DFT results

LDA run on A15 Mo3Si in Pm-3n, +1.5% biaxial strain in the (001) plane (remark: doubtful) finished: density of states within about 0.2 eV of the Fermi level = 0.517 states/eV per atom
r²SCAN run on Sc4Pt3Zn in No. 123, under biaxial strain of -0.8% in the (001) plane finished: density of states within about 0.2 eV of the Fermi level = 0.488 states/eV per atom, mean in-plane stress, positive in tension = -1.810 GPa
rev-vdW-DF2 run on Al2Bi2Se5 in No. 164 finished: density of states within about 0.2 eV of the Fermi level = 0.295 states/eV per atom
PBEsol run on MgGa2Te4 in No. 97, external pressure of 4 GPa finished: density of states within about 0.2 eV of the Fermi level = 0.106 states/eV per atom
LDA run on Pu2Pt2Pb in No. 127 finished: density of states within about 0.2 eV of the Fermi level = 3.106 states/eV per atom, spin polarisation near the Fermi level = 86.40 %, largest spin moment on one atom = 4.648 μB
PBEsol run on WRh2 in No. 139 finished: density of states within about 0.2 eV of the Fermi level = 0.710 states/eV per atom, mean Fermi velocity = 5.648 10⁵ m/s, shear modulus (Hill average) = 145.8 GPa, Young's modulus (Hill average) = 375.1 GPa, elastic constant C11 = 540.5 GPa, elastic constant C12 = 134.1 GPa
HSE06 run on WIr5Al4 in P4/mmm finished: density of states within about 0.2 eV of the Fermi level = 0.112 states/eV per atom
r²SCAN run on Ag6Cu in No. 12, shear strain of +1.8% between the [100] and [010] directions (remark: doubtful) finished: density of states within about 0.2 eV of the Fermi level = 0.240 states/eV per atom
SCAN+rVV10 run on Ca2Ir2Al in No. 71, +1.5% axial strain in the [001] direction finished: density of states within about 0.2 eV of the Fermi level = 0.464 states/eV per atom
PBEsol run on NiRhCu3 in Imm2, on the lattice of CoNiCu3 finished: density of states within about 0.2 eV of the Fermi level = 0.897 states/eV per atom
MS2 run on PdCu5 in P-62m finished: density of states within about 0.2 eV of the Fermi level = 0.350 states/eV per atom
PBEsol run on NdNi4Cu in No. 65 (remark: doubtful: the run may have ended in a false, metastable or unconverged electronic or spin state) finished: density of states within about 0.2 eV of the Fermi level = 2.428 states/eV per atom, spin polarisation near the Fermi level = 77.08 %
r2SCAN+SOC run on MgLa2Li3Al4 in No. 115 finished: density of states within about 0.2 eV of the Fermi level = 0.719 states/eV per atom
LDA run on Yb2AgAuIn4 in No. 38, +1.5% axial strain in the [010] direction (remark: doubtful) finished: density of states within about 0.2 eV of the Fermi level = 0.344 states/eV per atom
WC run on Fe6CdSi in R-3m, no spin finished: density of states within about 0.2 eV of the Fermi level = 1.932 states/eV per atom
rev-vdW-DF2 run on TiTe2 in No. 186 finished: density of states within about 0.2 eV of the Fermi level = 0.521 states/eV per atom
PBEsol run on TaNiGa in No. 189 finished: density of states within about 0.2 eV of the Fermi level = 0.474 states/eV per atom
PBEsol run on LaRuCrSi2 in No. 119 finished: density of states within about 0.2 eV of the Fermi level = 0.509 states/eV per atom, spin polarisation near the Fermi level = 25.03 %, shear modulus (Hill average) = 64.69 GPa, Young's modulus (Hill average) = 165.8 GPa, elastic constant C11 = 199.5 GPa, elastic constant C12 = 93.96 GPa
LDA run on L10 TiAl, -1% axial strain in the [001] direction finished: density of states within about 0.2 eV of the Fermi level = 0.906 states/eV per atom, mean Fermi velocity = 3.669 10⁵ m/s, energy relative to the unstrained cell = 0.620 meV/atom, uniaxial stress, positive in tension = -1.050 GPa
LDA run on RuNi4Al5 in P4/mmm, -0.75% uniaxial strain along [001] finished: density of states within about 0.2 eV of the Fermi level = 0.473 states/eV per atom
HSE06 run on CoPtNi2 in I-4m2 (remark: doubtful: the run may have ended in a false, metastable or unconverged electronic or spin state) finished: density of states within about 0.2 eV of the Fermi level = 0.477 states/eV per atom, spin polarisation near the Fermi level = -60.55 %
BEEF-vdW run on YGe2 in No. 63 finished: density of states within about 0.2 eV of the Fermi level = 0.445 states/eV per atom
r²SCAN run on Na2Sc2As2O in No. 139, +3.6% axial strain in the [001] direction finished: density of states within about 0.2 eV of the Fermi level = 0.058 states/eV per atom, energy relative to the unstrained cell = 5.623 meV/atom, uniaxial stress, positive in tension = 2.416 GPa
MS-B86bl run on Rb2Cu2HfTe4 in C2/m finished: density of states within about 0.2 eV of the Fermi level = 0.110 states/eV per atom
LDA run on CuO in No. 64, shear strain of +1.5% between the [010] and [100] directions finished: density of states within about 0.2 eV of the Fermi level = 0.829 states/eV per atom
r2SCAN+D3(BJ) run on NbMo2S3Se3 in No. 156 finished: density of states within about 0.2 eV of the Fermi level = 0.303 states/eV per atom
r²SCAN run on Pt5InGe in P4/mmm finished: density of states within about 0.2 eV of the Fermi level = 0.434 states/eV per atom
HSE06 run on Li3SbS4 in I4/mmm, at 1.5 GPa (remark: doubtful: the average over energy may be far from the value at the Fermi level itself, and can even change the other way) finished: density of states within about 0.2 eV of the Fermi level = 0.222 states/eV per atom
LDA run on ordered SnSe0.5Te0.5 in No. 31, at the lattice parameters of Ge2SeTe finished: density of states within about 0.2 eV of the Fermi level = 0.076 states/eV per atom
BLYP run on AlB2N2Sb in No. 156 finished: density of states within about 0.2 eV of the Fermi level = 0.164 states/eV per atom
HSE06 run on La4BiSbS4 in No. 123 finished: density of states within about 0.2 eV of the Fermi level = 0.483 states/eV per atom
r2SCAN-L run on Ti3GaC in Pm-3m finished: density of states within about 0.2 eV of the Fermi level = 0.617 states/eV per atom